Computed values

Compound & Space group & Case & Functional & Valence band maximum below the vacuum level [eV] & experiment \\
\hline
cubic cadmium sulfide & #216 & (110) slab, 14.4 Å slab & WC & 6.03 & CdS (phase not stated): ionisation energy = 6.7 eV (single crystal, (110) face, 1x1 surface) \\